Computed values

formula; symmetry; theory; remark; alloy formation enthalpy from the P4/mmm parent compounds CaLa2CSn and SrLa2CSn [meV/atom]
ordered Sr0.5Ca0.5La2CSn; #139; PBEsol; doubtful: the cell and its end members may not have kept one structure; 2.355